Calculated properties

compound	space group	system	theory	result
In4GaBi5	R3m	+2.25% biaxial strain in the (0001) plane, other dimensions held	PBE+D3(BJ)	energy relative to the unstrained cell 9.390 meV/atom; mean in-plane stress, positive in tension 1.649 GPa
Cu2InGaO4	P-3m1	-2.4% biaxial strain in the (0001) plane	PBE	energy relative to the unstrained cell 9.720 meV/atom; mean in-plane stress, positive in tension -5.281 GPa
Mg2PCl	R3m	+2.4% biaxial strain in the (0001) plane	HSE06@PBE	theoretical band gap 1.03 eV
NbWMo2	Pm	+1% biaxial strain in the (001) plane	PET-OMAD-S (machine-learned potential)	energy relative to the unstrained cell 3.242 meV/atom; mean in-plane stress, positive in tension 3.262 GPa